DFT results

Within r2SCAN, Ba2Mn2S5 (space group P4/mmm, No. 123) is found to have an electronic DOS at the Fermi energy of 0.31 per eV per atom.